Simulation summary

Sr3Ge2O7 in I4/mmm
functional: r2SCAN
computed smallest direct gap: 2.91 eV

Hg3Ga2Sn6I14Br2Cl8 in P-1
functional: HSE06+D3
formation energy: -0.7 eV atom⁻¹